DFT results

With AM05, we obtain for PdCd (No. 123) a ρλ perpendicular to the c-axis of 14.63 10⁻¹⁶ Ω m² and a bulk resistivity × MFP, c direction of 8.181 10⁻¹⁶ Ω m².

Calculations on CaLaS₂ (No. 166) (cell parameters taken from CaYS₂) with DFT (r2SCAN) yield a ρλ perpendicular to the c-axis of 16.15 10⁻¹⁶ Ω m² and a bulk resistivity × MFP, c direction of 21.51 10⁻¹⁶ Ω m².

Calculations on Nb₂PtNi (No. 139) with r2SCAN+rVV10 yield a ρλ perpendicular to the c-axis of 7.465 10⁻¹⁶ Ω m² and a bulk resistivity × MFP, c direction of 7.968 10⁻¹⁶ Ω m².

With DFT (r2SCAN), we obtain for CaLa (No. 164) a ρλ perpendicular to the c-axis of 16.34 10⁻¹⁶ Ω m² and a bulk resistivity × MFP, c direction of 17.30 10⁻¹⁶ Ω m².

Calculations on BaAuCu (P-6m2) with r2SCAN+D3(BJ)-ATM yield a ρλ perpendicular to the c-axis of 19.25 10⁻¹⁶ Ω m² and a bulk resistivity × MFP, c direction of 33.13 10⁻¹⁶ Ω m².

Calculations on La₃Ag (No. 123) with DFT (r2SCAN) yield a ρλ perpendicular to the c-axis of 9.989 10⁻¹⁶ Ω m² and a bulk resistivity × MFP, c direction of 15.74 10⁻¹⁶ Ω m².

With DFT (PBEsol), we obtain for Sr₂MgAl (No. 160) (cell parameters taken from Sr₂MgZn) a ρλ perpendicular to the c-axis of 18.62 10⁻¹⁶ Ω m² and a bulk resistivity × MFP, c direction of 17.53 10⁻¹⁶ Ω m².

Calculations on Ca₂Zn₂SiAs (No. 187) with DFT (r2SCAN) yield a ρλ perpendicular to the c-axis of 16.59 10⁻¹⁶ Ω m², a bulk resistivity × MFP, c direction of 36.31 10⁻¹⁶ Ω m², a Voigt-Reuss-Hill Poisson ratio ν_VRH of 0.242, a polycrystalline longitudinal elastic wave velocity vl of 5.055 km s⁻¹, a vt (polycrystal) of 2.949 km s⁻¹ and a Debye temperature (elastic) of 350.9 K.

With DFT (PBEsol), we obtain for lithium metal (Li) (No. 229) (+1.2% strain applied along the [001] axis) a ρλ perpendicular to the c-axis of 9.399 10⁻¹⁶ Ω m², a bulk resistivity × MFP, c direction of 9.409 10⁻¹⁶ Ω m², a strain energy per atom of -0.047 meV atom⁻¹ and a uniaxial stress σ (positive in tension) of -0.042 GPa.

Calculations on titanium arsenide (TiAs) (No. 129) with DFT (PBEsol) yield a ρλ perpendicular to the c-axis of 9.772 10⁻¹⁶ Ω m² and a bulk resistivity × MFP, c direction of 28.98 10⁻¹⁶ Ω m².

With DFT (PBEsol), we obtain for Y₂LuGaN (No. 123) a ρλ perpendicular to the c-axis of 21.56 10⁻¹⁶ Ω m², a bulk resistivity × MFP, c direction of 22.25 10⁻¹⁶ Ω m², a Voigt-Reuss-Hill Poisson ratio ν_VRH of 0.205, a polycrystalline longitudinal elastic wave velocity vl of 5.227 km s⁻¹, a vt (polycrystal) of 3.184 km s⁻¹ and a Debye temperature (elastic) of 385.3 K.

With DFT (PBEsol), we obtain for Hf4PtRh (P4/mmm) a ρλ perpendicular to the c-axis of 11.06 10⁻¹⁶ Ω m², a bulk resistivity × MFP, c direction of 12.15 10⁻¹⁶ Ω m², a Voigt-Reuss-Hill Poisson ratio ν_VRH of 0.325, a polycrystalline longitudinal elastic wave velocity vl of 4.053 km s⁻¹, a vt (polycrystal) of 2.063 km s⁻¹ and a Debye temperature (elastic) of 260.3 K.

Calculations on V₂W (No. 139) (cell parameters taken from Nb₂W) with DFT (r2SCAN) yield a ρλ perpendicular to the c-axis of 5.889 10⁻¹⁶ Ω m² and a bulk resistivity × MFP, c direction of 11.61 10⁻¹⁶ Ω m².

Calculations on BaCu2Al3 (P6/mmm) with DFT (PBEsol) yield a ρλ perpendicular to the c-axis of 15.62 10⁻¹⁶ Ω m², a bulk resistivity × MFP, c direction of 13.63 10⁻¹⁶ Ω m², a Voigt-Reuss-Hill Poisson ratio ν_VRH of 0.257, a polycrystalline longitudinal elastic wave velocity vl of 5.145 km s⁻¹, a vt (polycrystal) of 2.942 km s⁻¹ and a Debye temperature (elastic) of 366.6 K.

Calculations on SrPtAs (No. 187) with DFT (r2SCAN) yield a ρλ perpendicular to the c-axis of 11.52 10⁻¹⁶ Ω m² and a bulk resistivity × MFP, c direction of 42.86 10⁻¹⁶ Ω m².

With DFT (r2SCAN), we obtain for rhodium metal (Rh) (No. 194) ((0001) biaxial strain, ε = +2%) a ρλ perpendicular to the c-axis of 4.309 10⁻¹⁶ Ω m², a bulk resistivity × MFP, c direction of 3.721 10⁻¹⁶ Ω m², a strain energy per atom of 18.35 meV atom⁻¹ and an average in-plane stress (tensile positive) of 9.830 GPa.

With DFT (PBEsol), we obtain for strontium diazenide (SrN₂) (No. 139) a ρλ perpendicular to the c-axis of 14.62 10⁻¹⁶ Ω m² and a bulk resistivity × MFP, c direction of 7.032 10⁻¹⁶ Ω m².

With DFT (r2SCAN), we obtain for HfZrAg (No. 107) a ρλ perpendicular to the c-axis of 19.78 10⁻¹⁶ Ω m² and a bulk resistivity × MFP, c direction of 19.91 10⁻¹⁶ Ω m².

Calculations on iridium (Ir) (+1.6% biaxial (111) strain at constant perpendicular cell length) with DFT (PBEsol) yield a ρλ perpendicular to the c-axis of 3.724 10⁻¹⁶ Ω m², a bulk resistivity × MFP, c direction of 3.838 10⁻¹⁶ Ω m², a strain energy per atom of 20.22 meV atom⁻¹ and an average in-plane stress (tensile positive) of 13.70 GPa.

With DFT (PBEsol), we obtain for Rh3Zn (P4/mmm) (on the lattice of Cu3Zn) a ρλ perpendicular to the c-axis of 5.465 10⁻¹⁶ Ω m² and a bulk resistivity × MFP, c direction of 7.966 10⁻¹⁶ Ω m².

With DFT (PBEsol), we obtain for ZrTiZn (P4/nmm) a ρλ perpendicular to the c-axis of 8.604 10⁻¹⁶ Ω m², a bulk resistivity × MFP, c direction of 21.79 10⁻¹⁶ Ω m², a Voigt-Reuss-Hill Poisson ratio ν_VRH of 0.342, a polycrystalline longitudinal elastic wave velocity vl of 5.059 km s⁻¹, a vt (polycrystal) of 2.479 km s⁻¹ and a Debye temperature (elastic) of 318.9 K.

With DFT (r2SCAN), we obtain for BaZnGa (No. 187) a ρλ perpendicular to the c-axis of 11.20 10⁻¹⁶ Ω m² and a bulk resistivity × MFP, c direction of 73.59 10⁻¹⁶ Ω m².

Calculations on vanadium (V) (No. 229) (+1.5% strain along the [111] axis, no transverse cell relaxation) with BLYP yield a ρλ perpendicular to the c-axis of 3.577 10⁻¹⁶ Ω m², a bulk resistivity × MFP, c direction of 3.503 10⁻¹⁶ Ω m², a strain energy per atom of 1.950 meV atom⁻¹ and a uniaxial stress σ (positive in tension) of 2.220 GPa.

With DFT (r2SCAN), we obtain for TaIrCoAl (No. 99) a ρλ perpendicular to the c-axis of 8.975 10⁻¹⁶ Ω m² and a bulk resistivity × MFP, c direction of 9.629 10⁻¹⁶ Ω m².